{"formula": "SnAuZr4C2", "sg": "P-6m2", "case": "neutral hydrogen in an interstitial position, 32-atom simulation cell, with respect to the elemental phases", "xc": "DFT-HSE06", "remark": "doubtful: it includes the strain energy of another functional's geometry", "ΔEf [eV]": 0.32}
{"formula": "Ga4V2Hf", "sg": "I4/mmm", "case": "neutral gallium vacancy defect, 28-atom simulation cell, with respect to the elemental phases", "xc": "DFT-PBEsol", "ΔEf [eV]": 2.38}
{"formula": "V2CGe", "sg": "R3m", "case": "neutral carbon vacancy defect, 28-atom simulation cell, with respect to the elemental phases", "xc": "DFT (LDA)", "remark": "doubtful: it includes the strain energy of another functional's geometry", "ΔEf [eV]": 2.11}
{"formula": "Zn2PBr", "sg": "P-4m2", "case": "neutral phosphorus antisite on the zinc site, 32-atom simulation cell, with respect to the elemental phases", "xc": "DFT-HSE06", "remark": "doubtful: it includes the strain energy of another functional's geometry", "ΔEf [eV]": 2.06}
{"formula": "YMg2Sr", "sg": "P4/mmm", "case": "neutral yttrium antisite on the strontium site, 32-atom simulation cell, with respect to the elemental phases", "xc": "DFT-PBEsol", "ΔEf [eV]": 0.14}
{"formula": "Al3Co4Sc", "sg": "P4/mmm", "case": "neutral aluminum vacancy defect (site 3 of 3), 32-atom simulation cell, with respect to the elemental phases", "xc": "MACE-MPA-0 (machine-learned potential)", "ΔEf [eV]": 3.46}
{"formula": "Co12MoNbTa2", "sg": "C2", "case": "neutral tantalum vacancy defect, 32-atom simulation cell, with respect to the elemental phases", "xc": "DFT-PBEsol", "ΔEf [eV]": 5.02}
{"formula": "Ti4WGe3", "sg": "C2/c", "case": "neutral Ge vacancy (next to 2 Ge and 8 Ti), 32-atom cell, from the pure elements", "xc": "DFT-PBEsol", "remark": "doubtful: it relaxed to a cell whose proportions differ from the given one's by over 8%", "ΔEf [eV]": 3.19}
{"formula": "NbBa2Li3N4", "sg": "C2/c", "case": "neutral niobium vacancy defect, 60-atom simulation cell, with respect to the elemental phases", "xc": "DFT-r2SCAN", "remark": "doubtful: a label or description may not fit the structure that was computed", "ΔEf [eV]": 11.16}
{"formula": "CdAt3", "sg": "C2", "case": "neutral astatine vacancy defect (site 1 of 4), supercell size: 32 atoms, chemical potential limit: Cd-rich", "xc": "r²SCAN+D3(BJ)", "remark": "doubtful: it includes the strain energy of another functional's geometry", "ΔEf [eV]": 1.64}
{"formula": "Zn4HfSc3", "sg": "P4/mmm", "case": "neutral scandium vacancy defect (site 1 of 2), 32-atom simulation cell, with respect to the elemental phases", "xc": "PET-OMat-S (machine-learned potential)", "ΔEf [eV]": 2.01}
{"formula": "AlPdSrBa", "sg": "R3m", "case": "neutral barium antisite on the strontium site, 28-atom simulation cell, with respect to the elemental phases", "xc": "SevenNet-0 (machine-learned potential)", "ΔEf [eV]": -0.10}